DFT results

- ZrHf4S8Te2, 2D slab: DFT-PBEsol calculated HOMO-LUMO gap 0.000 eV